Computed values

Formula, Space group, System, Method, Remark, Result
BeTe, F-43m, "cleavage along the (100) plane, cleaved between atomic layers 1.42 Å apart, one surface Be-terminated and the other Te-terminated", r2SCAN, not checked against measurements, σ_max of the rigid traction–separation curve 23.2 GPa; opening displacement at peak traction 0.95 Å
MgAl2O4, Fd-3m, "cleavage on the (100) plane, spinel structure, cut between atomic planes 0.90 Å apart, with O outermost on one side and Mg on the other", PBEsol on rescaled r2SCAN geometries, not checked against measurements, maximum traction under rigid separation (estimated at the r2SCAN peak-traction opening) 31.1 GPa